r2SCAN+U run on La2FeO5 (#62) finished: mean Bader charge (La) = 2.17 e, mean Bader charge (Fe) = 1.87 e, mean Bader charge (O) = -1.24 e
r2SCAN run on L12 ScPt3 (#221) finished: mean Bader charge (Sc) = 1.72 e, mean Bader charge (Pt) = -0.57 e